DFT results

Task: estimate the vdW-DF-C09 result for the (100) surface of Ti2Cu (I4/mmm) (7.2 Å film).
Answer: average DOS within approximately ±0.2 eV of the Fermi level 1.193 states/eV per atom

Q: What does GGA-PBEsol give for Ta2WMo2 (C2/m)?
A: The average DOS within approximately ±0.2 eV of the Fermi level is 0.524 states/eV per atom.